DFT results

Task: estimate the HSE06 ΔSCF on r2SCAN+rVV10 geometries result for a surface In atom (bonded to 3 As, and to N of the adsorbate; 0.3 Å below the adsorbate-free surface's top heavy atom; one of 2 alike) beside the adsorbed product of the step N2H4 → NHNH2* + H* (N2H4 dissociates at a bond to H) on clean InAs(110) (areal coverage of 0.64 per square nanometer) (remark: its lab check passed, but had no case like this; its calibration, in a metal, may not carry over; the product may have lower forms).
Answer: E$_B$(In 3d5/2) (adsorbate-free surface E$_{vac}$ = 0, calibrated to one experimental line) 448.94 eV

Task: estimate the r2SCAN with half a core hole result for an O atom (neighbours Ga at 1.83 Å (which has 4 O), Ga at 1.90 Å (4 O), In at 2.13 Å (6 O)) in indium gallium oxide (amorphous, 1 In per 1 Ga) (undefected host, quenched structure no. 6, broadening width 1 eV, energies corrected to reproduce the experimental peak in ZnO) (remark: such values missed their lab check; a learned potential made the glass).
Answer: oxygen K-edge XAS onset (0.25 Mb cross-section threshold) 532.02 eV, E$_{centroid}$ (O K-edge XAS, 528–548 eV) 539.13 eV, O K-edge XAS peak position (1st of 2 peaks) 538.7 eV and hν at the 2nd of 2 O K-edge absorption maxima 543.3 eV